When delafossite CuYO₂ (space group R3̄m) is calculated with AM05, the highest zone-centre vibration of the computed cell is 665.6 cm⁻¹. We ran rVV10 on Sr₂SBr₂ (space group C2/m) and found that its highest zone-centre vibration of the computed cell is 224.8 cm⁻¹. We ran GGA-PBEsol on CdMg₂Se₃ (space group Cmc2₁) and found that its highest zone-centre vibration of the computed cell is 282.6 cm⁻¹ and its energy of mixing from CdSe and MgSe in the P63mc structure is 2.126 meV/atom. We ran HSE on Lu₃K₃SeS₅ (space group P31m) and found that its highest zone-centre vibration of the computed cell is 272.5 cm⁻¹ and its energy of mixing from KLuSe2 and KLuS2 in the P-3m1 structure is 3.228 meV/atom. We ran HSE on CoAuNa₂O₄ (space group Cm) (+0.75% biaxial strain in the (100) plane) and found that its highest zone-centre vibration of the computed cell is 694.9 cm⁻¹, its largest spin moment on one atom is 1.741 μB, its energy relative to the unstrained cell is 0.486 meV/atom and its mean in-plane stress, positive in tension is 0.713 GPa. When Ga₅ScCa₄O₁₃ (space group I4̄) is calculated with r²SCAN, the highest zone-centre vibration of the computed cell is 762.4 cm⁻¹. We ran r²SCAN on Al₂Se₅ (space group I4/m) and found that its highest zone-centre vibration of the computed cell is 415.6 cm⁻¹. We ran MACE-MPA-0 (machine-learned potential) on Li2MgCdAs2 (space group P-4m2) and found that its highest zone-centre vibration of the computed cell is 320.6 cm⁻¹. We ran r2SCAN+D3(BJ) on ZrHf₂S₆ (space group P3̄1m) and found that its highest zone-centre vibration of the computed cell is 334.4 cm⁻¹ and its energy of mixing from HfS2 and ZrS2 in the P-3m1 structure is 0.687 meV/atom. When SrBaH₂N₂ (space group Amm2) is calculated with GGA-PBEsol, the highest zone-centre vibration of the computed cell is 3181 cm⁻¹ and the energy of mixing from SrHN and BaHN in the Cmcm structure is 21.84 meV/atom. When Ti₃GeN₄O₂ (space group P1) is calculated with r²SCAN, the highest zone-centre vibration of the computed cell is 895.2 cm⁻¹ and the energy of mixing from Ge2N2O and Ti2N2O in the Cmc21 structure is 29.74 meV/atom. We ran GGA-PBEsol on SnZnRbKTe₄ (space group I222) and found that its highest zone-centre vibration of the computed cell is 196.3 cm⁻¹ and its energy of mixing from Rb2ZnSnTe4 and K2ZnSnTe4 in the I-42m structure is 2.104 meV/atom. When Al2SnI6 (space group R3) is calculated with SevenNet-0+D3(BJ) (machine-learned potential), the highest zone-centre vibration of the computed cell is 421.7 cm⁻¹. When PdSr₂O₃ (space group Immm) is calculated with HSE, the highest zone-centre vibration of the computed cell is 745.3 cm⁻¹. We ran r²SCAN on ZnCd2S3 (space group Cmc21) and found that its highest zone-centre vibration of the computed cell is 315.4 cm⁻¹. When La8AgAuAl2 (space group I4/mmm) is calculated with PET-OMat-S (machine-learned potential) (remark: doubtful: the cells may differ in a second way, such as a distortion that only some of them made, so their differences needn't come from the stated change), the highest zone-centre vibration of the computed cell is 212.5 cm⁻¹. We ran HSE on KRbSe (space group Pnma) and found that its highest zone-centre vibration of the computed cell is 143.4 cm⁻¹. We ran PET-OMat-S+D3(BJ) (machine-learned potential) on CoGa2Se4 (space group I-42m) (+1.5% biaxial strain in the (001) plane) and found that its highest zone-centre vibration of the computed cell is 273.6 cm⁻¹, its energy relative to the unstrained cell is 2.158 meV/atom and its mean in-plane stress, positive in tension is 0.985 GPa. When HfTeS₄ (space group C2/m) is calculated with HSE06+D3(BJ), the highest zone-centre vibration of the computed cell is 337.9 cm⁻¹. When GaIn₃As₄ (space group Pmm2) is calculated with SOGGA, the highest zone-centre vibration of the computed cell is 245.4 cm⁻¹. We ran r²SCAN on InTlRbCsO₄ (space group P2/m) and found that its highest zone-centre vibration of the computed cell is 471.4 cm⁻¹ and its energy of mixing from Rb2TlInO4 and Cs2TlInO4 in the P2/m structure is 0.210 meV/atom. When VCsOBr₂Cl₂ (space group C2) is calculated with r²SCAN, the highest zone-centre vibration of the computed cell is 1067 cm⁻¹. When Ta2Au3 (space group Fmmm) is calculated with PET-OMAD-S (machine-learned potential), the highest zone-centre vibration of the computed cell is 160.4 cm⁻¹. We ran PET-OMat-S (machine-learned potential) on Hg₃CdH₄Br₄ (space group P1) and found that its highest zone-centre vibration of the computed cell is 4314 cm⁻¹.